With LDA, we obtain for substitutional Co (Co<sub>Ag</sub>) (site 1 of 2) in dhcp elemental silver (1/36 substitution) a lattice constant a of 2.829 Å, a lattice constant c of 9.189 Å, a mean distance from the doped site to its 12 nearest neighbours of 2.781 Å and a change in volume per atom of -0.986 %.